Formula & Symmetry & Case & Functional & Remark & Result \\
\hline
Cu (copper) & Fm$\bar{3}$m & suspended 0.45 nm diameter [100]-oriented nanowire, 5 atoms per repeat & RPBE on rescaled r2SCAN geometries & this method missed its lab check on elements' work functions & work function 4.11 eV \\
CO overlayer on Ru(10$\bar{1}$5) & - & 1.35 nm² cell & rev-vdW-DF2 & - & work function for an areal density of 8.9 adsorbates per nm² 6.73 eV; layer-averaged Bader charge of the adsorbates at a surface density of 8.9 nm⁻² -0.24 e; work function for an areal density of 11.8 adsorbates per nm² 6.85 eV; layer-averaged Bader charge of the adsorbates at a surface density of 11.8 nm⁻² -0.28 e; work function for an areal density of 14.8 adsorbates per nm² 6.68 eV; layer-averaged Bader charge of the adsorbates at a surface density of 14.8 nm⁻² -0.33 e \\
HCOO overlayer on Ir(111) & - & 1.03 nm² cell & rev-vdW-DF2 & - & work function for an areal density of 1.0 adsorbates per nm² 5.28 eV; layer-averaged Bader charge of the adsorbates at a surface density of 1.0 nm⁻² -0.48 e; work function for an areal density of 2.9 adsorbates per nm² 4.58 eV; layer-averaged Bader charge of the adsorbates at a surface density of 2.9 nm⁻² -0.49 e; work function for an areal density of 4.8 adsorbates per nm² 4.04 eV; layer-averaged Bader charge of the adsorbates at a surface density of 4.8 nm⁻² -0.48 e \\
Mo(110)-(2×1)-O (0.5 ML, threefold hollow sites) after adsorption of 10.7 F atoms/nm² & - & 1.12 nm² cell & RPBE//r2SCAN+rVV10 & a rebuilt layer, which a real surface needn't reach; r2SCAN+rVV10 missed its lab check on level shifts & work function 5.77 eV; work function change relative to the unmodified surface 0.88 eV \\